NdOBr(001) (P4/nmm) on top of InP(110) (F-43m)
functional: r²SCAN+rVV10
work of separation: 0.297 J/m²
shortest distance across: 3.03 Å
interface dipole: -0.282 eV

SrMnO<sub>3</sub>(100) (Pm-3m) on top of Cd<sub>2</sub>GeAs<sub>4</sub>(001) (Pnma)
functional: r²SCAN+rVV10
work of separation: 1.41 J/m²
shortest distance across: 2.19 Å
interface dipole: 1.73 eV

Os(0001) (P6<sub>3</sub>/mmc) on top of Co<sub>2</sub>Si(001) (Pnma)
functional: r²SCAN+rVV10
work of separation: 4.86 J/m²
shortest distance across: 2.38 Å
contact potential: 0.642 eV

LaAlO<sub>3</sub>(10-14) (R-3c) on top of SiGe(110) (F-43m)
functional: r²SCAN+rVV10
work of separation: 2.06 J/m²
shortest distance across: 1.74 Å
interface dipole: -2.60 eV

TiN(100) (Fm-3m) on top of FePt(001) (P4/mmm)
functional: r²SCAN+rVV10
work of separation: 2.58 J/m²
shortest distance across: 1.94 Å
contact potential: -1.70 eV

Fd-3m Ge(110) on Cmce P(010)
functional: r²SCAN+rVV10
work of separation: 0.469 J/m²
shortest distance across: 2.42 Å
interface dipole: 0.160 eV

MgF<sub>2</sub>(100) (P4<sub>2</sub>/mnm) on top of KCl(100) (Fm-3m), lattice match 2
functional: r²SCAN+rVV10
work of separation: 0.219 J/m²
shortest distance across: 2.62 Å
interface dipole: 1.07 eV

Ge(110) (Fd-3m) on top of SrZrO<sub>3</sub>(100) (Pm-3m), lattice match 4
functional: r²SCAN+rVV10
work of separation: 0.920 J/m²
shortest distance across: 1.88 Å
interface dipole: 1.93 eV

Fm-3m Pd(110) on F-43m ZnS(110)
functional: r²SCAN+rVV10
remark: this method failed a lab check: work of separation
work of separation: 1.78 J/m²

Cr(110) on La-ended La2SiO5(010) (X1 oxyorthosilicate structure)
functional: r²SCAN+rVV10
remark: this method failed a lab check: a work of adhesion's change between two substrates
work of separation: 1.37 J/m²
work of adhesion (at most twice the metal's surface energy): 1.37 J/m²
contact angle: 124 degrees

Fm-3m NaBr(110) on P63mc CdS(11-20), fit 2
functional: r²SCAN+rVV10
work of separation: 0.364 J/m²
shortest distance across: 2.76 Å
interface dipole: -0.898 eV

V(100) (Im-3m) on top of TaN(100) (Fm-3m)
functional: r²SCAN+rVV10
work of separation: 5.57 J/m²
shortest distance across: 1.92 Å
contact potential: 0.640 eV

SrWO<sub>4</sub>(101) (I4<sub>1</sub>/a) on top of WS<sub>2</sub>(0001) (P6<sub>3</sub>/mmc)
functional: r²SCAN+rVV10
work of separation: 0.318 J/m²
shortest distance across: 2.84 Å
interface dipole: -0.122 eV

ZnGa<sub>2</sub>O<sub>4</sub>(110) (Fd-3m) on top of BeTe(110) (F-43m)
functional: r²SCAN+rVV10
work of separation: 1.48 J/m²
shortest distance across: 1.56 Å
interface dipole: -0.216 eV

Al<sub>2</sub>O<sub>3</sub>(100) (C2/m) on top of SiGe(110) (F-43m), lattice match 2
functional: r²SCAN+rVV10
work of separation: 0.266 J/m²
shortest distance across: 3.11 Å
interface dipole: -0.100 eV

Fm-3m LiCl(100) on I4/mmm Ba2ZrS4(001)
functional: r²SCAN+rVV10
work of separation: 0.403 J/m²
shortest distance across: 2.44 Å
interface dipole: 0.580 eV

KF(100) (Fm-3m) on top of K<sub>2</sub>HgO<sub>2</sub>(001) (I4/mmm)
functional: r²SCAN+rVV10
work of separation: 0.636 J/m²
shortest distance across: 2.54 Å
interface dipole: 0.986 eV

BN(0001) (P6<sub>3</sub>/mmc) on top of GeSe(001) (Pnma), lattice match 2
functional: r²SCAN+rVV10
work of separation: 0.182 J/m²
shortest distance across: 3.36 Å
interface dipole: -0.232 eV

P63mc ZnO(11-20) on R-3c NaNO3(10-11)
functional: r²SCAN+rVV10
work of separation: 0.522 J/m²
shortest distance across: 2.07 Å
interface dipole: 1.50 eV

Fm-3m SrF2(111) on Pnma PbBr2(001)
functional: r²SCAN+rVV10
work of separation: 0.239 J/m²
shortest distance across: 2.37 Å
interface dipole: -0.292 eV

P6/mmm TiB2(10-11) on Pnma NiSi(001)
functional: r²SCAN+rVV10
work of separation: 3.49 J/m²
shortest distance across: 2.03 Å
contact potential: -0.0235 eV

BaSe(100) (Fm-3m) on top of PbS(100) (Fm-3m)
functional: r²SCAN+rVV10
work of separation: 0.484 J/m²
shortest distance across: 3.20 Å
interface dipole: -0.668 eV

Fm-3m KCl(100) on P42/mnm SnO2(100)
functional: r²SCAN+rVV10
work of separation: 0.319 J/m²
shortest distance across: 2.62 Å
interface dipole: -1.82 eV

Rh(111) on top of MoN(0001)
functional: r²SCAN+rVV10
work of separation: 3.61 J/m²
work of adhesion (at most twice the metal's surface energy): 3.61 J/m²
contact angle: 69.3 degrees
spacing: 1.42 Å